Simulation summary

r2SCAN gives the (010) surface of Hf2Mo3Si4 (P21/c) (13.4 Å film) a work function of 3.79 eV.
optB88-vdW gives Cs4Sb2O5 (Cm, no. 8) a volume of 27.2 Å³/atom.
PBEsol gives the (0001) surface of Sc2Hf2Co3 (R-3m) (14.0 Å film) a work function of 2.98 eV.
r²SCAN+D3(BJ) predicts that the neutral oxygen vacancy (VO) (site 1 of 4) in K3BiO4 (P-1, no. 2) (vs. pure elements, 32 atoms/cell) has a formation energy of 1.64 eV.
HSE06 predicts that the (11-20) face of Sc4Ag2ZnGa (R-3m, no. 166) (4.7 Å slab) has a density of states within about 0.2 eV of the Fermi level of 0.644 states/eV per atom.
r²SCAN+D3(BJ)-ATM predicts that sulfur at the chlorine position (SCl) (site 1 of 2) in FrAuCl3 (I4/mmm, no. 139) (substitution level 1/24) (remark: doubtful: it includes the strain energy of another functional's geometry) has a substitution energy of 2.39 eV.
r2SCAN gives a (001)-oriented slab of Mg3PdIn (slab thickness of about 9 Å, indexed in the ordered cell, In atoms nearest the surface replaced with Sn) (remark: doubtful) a work function of 4.09 eV.
r2SCAN predicts that the neutral germanium vacancy (VGe) in Lu5Ge3O (P63/mcm, no. 193) (vs. pure elements, 36 atoms/cell) has a formation energy of 3.83 eV.
r2SCAN gives the (110) face of Fe4IrAl5 (P4/mmm, no. 123) (6.1 Å slab) a work function of 4.63 eV.
rVV10 predicts that a 2D form of 2H-VSe2 (1 layer thick) has an ionization energy of 5.70 eV.
r2SCAN gives the (11-20) surface of VPdS2 (P-6m2) (7.7 Å film) a surface energy of 1.09 J/m2.
HSE06+D3(BJ) gives a 2D form of AgSb2F12 (P-1, no. 2) (1 layer thick) a work function of 10.25 eV.
r2SCAN gives VRuRh4 (P2/m, no. 10) a bulk modulus of 279 GPa.
r2SCAN predicts that ZrCo3Si2 (P6/mmm, no. 191) has a lattice constant a of 4.965 Å and a lattice constant c of 3.534 Å.
vdW-DF gives Sr4CaCdAl14 (I-42m, no. 121) (remark: doubtful: it includes the strain energy of another functional's geometry) a formation energy of -0.33 eV/atom.
MACE-MPA-0 (machine-learned potential) predicts that the (010) surface of VNiGe (P21/m) (6.1 Å film) has a surface energy of 2.01 J/m2.
r2SCAN predicts that the (001) face of Cu3Ti-type Cu3Sn (9.6 Å slab) has a surface energy of 0.87 J/m2.
N12 predicts that a neutral P-on-Pd antisite (11-fold site) in ScPd7P2 (I4/mmm) (30-atom cell, from the pure elements) (remark: doubtful: it includes the strain energy of another functional's geometry) has a formation energy of 1.54 eV.
r²SCAN+D3(BJ) predicts that the (11-20) face of Y2PtTe (R-3m, no. 166) (8.2 Å slab) has a work function of 3.43 eV.
PBEsol gives the neutral boron vacancy (VB) (site 3 of 3) in URuB4 (Cmmm, no. 65) (24-atom supercell) a mean outward shift of the defect site's first shell of neighbours of -0.034 Å and a largest shift of a host atom of 0.149 Å.
EV93 predicts that ordered Ga0.2Al0.8As0.8Sb0.2 (C2, no. 5) has a mean electron effective mass of 0.18 m_e.
HSE12 predicts that the (101) face of CrNi5 (P4/mmm, no. 123) (9.5 Å slab) has a calculated band gap of 0.00 eV.
HSE06 predicts that Si substituting for C in CdC2O4 (P21/c) (12.5% Si) has a calculated widest gap near the Fermi level of 4.377 eV and a calculated gap between filled and empty levels of 4.377 eV.
optB88-vdW predicts that the (100) face of Ir2Ni (Immm, no. 71) (12.1 Å slab) has a work function of 4.85 eV.
r2SCAN gives V2TiO5 (Cmcm) a volume of 11.3 Å³/atom.
rev-vdW-DF2 predicts that a (0001)-oriented slab of NbRu3 (thickness ≈ 9 Å) has a work function of 4.79 eV.
HSE06 predicts that Cd2Zn3S3Se2 (Cm) has a calculated widest gap near the Fermi level of 1.712 eV and a calculated gap between filled and empty levels of 1.712 eV.
r²SCAN+SOC gives Sc substituting for Zr in ZrNbAl4 (F-43m) (1 in 4) a density of states within about 0.4 eV of the Fermi level of 0.358 states/eV per atom.
r2SCAN gives aluminum at the tellurium position (AlTe) in Cu3TeS3F (R3m, no. 160) (substitution level 1/4) a lattice constant a of 7.232 Å, a lattice constant c of 9.810 Å, a mean distance from the doped site to its 3 nearest neighbours of 2.055 Å and a change in volume per atom of 0.177 %.
PBEsol predicts that Hf2Ni2GaBi (I-42d) has an elastic constant C13 of 79.10 GPa, an elastic constant C33 of 241.8 GPa, an elastic constant C44 of 72.59 GPa, a Poisson's ratio (Hill average) of 0.261, a longitudinal speed of sound in a polycrystal of 4.510 km/s and a transverse speed of sound in a polycrystal of 2.564 km/s.
r2SCAN gives In2Ir2O7 (Fd-3m) a Poisson's ratio (Hill average) of 0.310, a longitudinal speed of sound in a polycrystal of 5.954 km/s, a transverse speed of sound in a polycrystal of 3.127 km/s and an elastic Debye temperature of 462.5 K.
r2SCAN gives the (110) face of Heusler ScPd2Sn (6.9 Å slab) a density of states within about 0.2 eV of the Fermi level of 0.445 states/eV per atom.